Computed values

1. gaseous TePhCl⁻, doublet, anion of: chloro(phenyl)tellurium: ωB97X-D3(BJ) central atom–ligand distance d(Te–C) 2.102 Å, distance between Te and Cl 2.888 Å, angle between the Te–C and Te–Cl bonds 92 °